First-principles data

Ge1 Sc2 Se6 Si1 in R3, -3% biaxial strain in the (0001) plane; DFT-LDA; strain energy per atom 16.40 meV per atom; average in-plane stress (tensile positive) -3.906 GPa
r-BN in R3m, +3% uniaxial strain along [11-20], other dimensions held; rev-vdW-DF2; strain energy per atom 20.73 meV per atom; uniaxial stress (+ tensile, − compressive) 24.66 GPa
Be1 Te2 Zn1 in Pmn2₁, -2.4% uniaxial strain along [001]; GGA-PBEsol; strain energy per atom 2.515 meV per atom; uniaxial stress (+ tensile, − compressive) -1.320 GPa
Al2 N5 Sc2 Y1 in R3m, +3% biaxial strain in the (0001) plane, other dimensions held; GGA-PBEsol; strain energy per atom 29.66 meV per atom; average in-plane stress (tensile positive) 13.98 GPa
In2AlBN4 in I-4, +2% uniaxial strain along [110]; GGA-PBEsol; strain energy per atom 3.287 meV per atom; uniaxial stress (+ tensile, − compressive) 4.853 GPa
Bi2 Se6 Sr3 in R3̄m, -1% uniaxial strain along [1-100]; r²SCAN+D3(BJ)-ATM; strain energy per atom 0.577 meV per atom; uniaxial stress (+ tensile, − compressive) -0.620 GPa
Ba2 Cu3 O6 Sr1 in C2/m, +2.4% biaxial strain in the (100) plane, other dimensions held; r²SCAN; strain energy per atom 14.34 meV per atom; average in-plane stress (tensile positive) 6.241 GPa
ScCu2GaO4 in P-3m1, +0.75% biaxial strain in the (0001) plane; PET-OMat-S (machine-learned potential); strain energy per atom 0.957 meV per atom; average in-plane stress (tensile positive) 1.640 GPa
Al3 In1 N4 in P3m1, +3% uniaxial strain along [0001]; GGA-PBEsol; strain energy per atom 9.840 meV per atom; uniaxial stress (+ tensile, − compressive) 9.287 GPa
Li1 P3 Si2 in Imm2, +2.25% shear strain between [001] and [100]; PBEsol+D3(BJ); strain energy per atom 0.531 meV per atom; shear stress 0.630 GPa
Sn2GeSi in C2, -1.2% uniaxial strain along [100]; LAK; strain energy per atom 1.318 meV per atom; uniaxial stress (+ tensile, − compressive) -1.213 GPa
CuHg2GaSe4 in I-4, +0.75% shear strain between [110] and [001]; GAM; strain energy per atom 0.120 meV per atom; shear stress 0.185 GPa
Al4 N1 P2 Sb1 in P4̄m2, -0.8% biaxial strain in the (110) plane; MACE-MPA-0 (machine-learned potential); strain energy per atom 0.978 meV per atom; average in-plane stress (tensile positive) -1.024 GPa
O2 Si1 in P2₁/c, -0.75% biaxial strain in the (100) plane; r²SCAN; strain energy per atom -0.625 meV per atom; average in-plane stress (tensile positive) -0.326 GPa
Mg3 O4 Zn1 in P4/nmm, -0.75% biaxial strain in the (001) plane; GGA-PBEsol; strain energy per atom 1.184 meV per atom; average in-plane stress (tensile positive) -2.459 GPa
Cd1 Cu2 S1 Se1 Si1 Te2 in Cm, +1.2% shear strain between [100] and [010]; r²SCAN; strain energy per atom 0.173 meV per atom; shear stress 0.191 GPa
Hg5 Mg1 Se4 Te2 in P3m1, +2% biaxial strain in the (0001) plane, other dimensions held; DFT-LDA; strain energy per atom 8.040 meV per atom; average in-plane stress (tensile positive) 2.147 GPa
Al3 Mn1 Rh2 in P4/mmm, +3% biaxial strain in the (110) plane, other dimensions held; MACE-MPA-0 (machine-learned potential); strain energy per atom 22.00 meV per atom; average in-plane stress (tensile positive) 8.218 GPa
Hg3 S1 Te3 Zn1 in R3m, +2.4% biaxial strain in the (11-20) plane, other dimensions held; GGA-PBEsol; strain energy per atom 10.61 meV per atom; average in-plane stress (tensile positive) 2.229 GPa
Ge7 Si3 in R3m, -2% biaxial strain in the (0001) plane; r²SCAN; strain energy per atom 11.31 meV per atom; average in-plane stress (tensile positive) -4.281 GPa
Ag3 As1 Se4 in P4̄3m, -0.8% biaxial strain in the (111) plane; r²SCAN; strain energy per atom 0.688 meV per atom; average in-plane stress (tensile positive) -0.523 GPa
O6 V2 Zn1 in Amm2, +2% biaxial strain in the (001) plane, other dimensions held; MACE-MPA-0 (machine-learned potential); strain energy per atom 6.602 meV per atom; average in-plane stress (tensile positive) 3.213 GPa
S3 Sb4 Se1 Te2 in R3m, +1.8% shear strain between [11-20] and [1-100]; r²SCAN+D3(BJ); strain energy per atom 0.713 meV per atom; shear stress 0.459 GPa
Ge1 S2 in P3₁21, -0.75% biaxial strain in the (0001) plane; GGA-PBEsol; strain energy per atom 0.488 meV per atom; average in-plane stress (tensile positive) -0.472 GPa